Simulation summary

Task: estimate the PET-OMat-S (machine-learned potential) result for SnSi2Ge3 in #8.
Answer: elastic Debye temperature 341.3 K

Q: What does DFT-LDA give for the (001) surface of ordered Ge0.5Si0.5O2 in #113 (film 5.6 angstroms in thickness)?
A: The ionization energy is 8.20 eV.

Task: estimate the SevenNet-0 (machine-learned potential) result for the (100) surface of silver selenide in #63 (film 6.9 angstroms in thickness).
Answer: surface energy 0.19 J/m²

Task: estimate the r²SCAN+rVV10 result for the (11-20) surface of CoPtSi4 in #166 (film 7.8 angstroms in thickness).
Answer: density of states within about 0.2 eV of the Fermi level 0.360 states/eV per atom

Task: estimate the DFT (PBE) result for ordered LiTa0.5Nb0.5O3 in #146.
Answer: lattice constant a 5.190 Å and lattice constant c 13.96 Å

Q: What does PW91 give for E-phase TiNiSi?
A: The density of states within about 0.4 eV of the Fermi level is 0.553 states/eV per atom.

Task: estimate the r2SCAN meta-GGA result for the (010) surface of MgHf2O5 in #63 (film 10.4 angstroms in thickness).
Answer: electron affinity 3.35 eV

Task: estimate the DFT (PBEsol) result for Cd6S3SeTe2 in #156.
Answer: lattice constant a 4.307 Å and lattice constant c 21.15 Å